Formula, Symmetry, Case, Method, Result
Pt3Al, Pm-3m, on the lattice of Pt3In, r2SCAN meta-GGA, density of states within about 0.2 eV of the Fermi level 0.753 states/eV per atom; mean Fermi velocity 3.778 10⁵ m/s
hexagonal ordered In₀.₅Ga₀.₅Se₀.₅Te₀.₅, "P6̄m2, hexagonal", under 1 GPa pressure, PBE+D3(BJ), lattice constant a 4.021 Å; lattice constant c 16.39 Å; density 5.660 g/cm³; mean distance to the nearest neighbour 2.634 Å